Pb$_3$Cd$_3$S$_2$Se$_4$ (P-3m1)
functional: r2SCAN meta-GGA
CBM effective mass: 0.20 mₑ

ordered PtS$_{1.5}$Te$_{0.5}$ (P3m1)
functional: r2SCAN+D3(BJ)
E$_f$: -0.4 eV/atom

copper(II) hexafluorozirconate (P-3)
functional: r2SCAN meta-GGA
V/N: 14 Å^3/atom

silver tetrachloroaurate (C2/m), +4.5% uniaxial strain along [001]
functional: evGW0@r2SCAN
calculated minimum direct band gap: 3.506 eV